Computed values

DD-r2SCANH with spin-orbit coupling gives Cs2Te2S (space group Cc) a difference between the lowest direct and fundamental band gaps (E$_{dir}$ − E$_g$) in DD-r2SCANH of 0.05 eV.
DD-r2SCANH with spin-orbit coupling predicts that alpha-SrCN$_2$ (space group Pnma, no. 62) has a difference between the lowest direct and fundamental band gaps (E$_{dir}$ − E$_g$) in DD-r2SCANH of 0.68 eV.
DD-r2SCANH with spin-orbit coupling gives orthorhombic CdLi$_2$Br$_4$ (space group Cmmm, no. 65) a difference between the lowest direct and fundamental band gaps (E$_{dir}$ − E$_g$) in DD-r2SCANH of 0.04 eV.
DD-r2SCANH gives monoclinic AlMgCaLiS$_4$ (space group Pc, no. 7) a difference between the lowest direct and fundamental band gaps (E$_{dir}$ − E$_g$) in DD-r2SCANH of 0.00 eV.